r2SCAN, harmonic gives Ba4Be4Si19 (space group I-43m) (element: Ba) a r2SCAN rms vibrational amplitude of Ba per Cartesian direction at 298 K of 0.093 Å.